First-principles data

SnSi2 [Imma], -1.5% biaxial strain in the (001) plane; rSCAN; density of electronic states g(E) within roughly 0.2 eV on either side of the Fermi level: 0.111 states/eV per atom
Ti3VIn2 [P4/mmm], at 10 GPa; HISS+SOC; density of electronic states g(E) within roughly 0.2 eV on either side of the Fermi level: 0.303 states/eV per atom